Simulation summary

InN2Zr3 (space group P6_3/mmc), (10-10) surface plane | r2SCAN | surface energy 1.57 J m⁻²
ordered Hf11Ta0.5Nb0.5O12N8 (space group Pm), (010) surface plane | r2SCAN | surface energy 1.31 J m⁻²
BCLi (space group P-6m2), (0001) surface plane | r2SCAN | surface energy 1.18 J m⁻²
SnSiS4 (space group I-4), (112) surface | r2SCAN | surface energy 0.41 J m⁻²
Ca11Mg32NaRh16 (space group P4mm), (001) surface plane | r2SCAN | surface energy 0.93 J m⁻²
O7Ru2Tl2 pyrochlore, (100) surface plane | r2SCAN | surface energy 1.21 J m⁻²
Al3Ge2K5LiNaO12 (space group P1), (011) surface plane | r2SCAN | surface energy 0.91 J m⁻²
Ba2O6TaTl (space group R-3), (01-15) surface plane | r2SCAN | surface energy 1.07 J m⁻²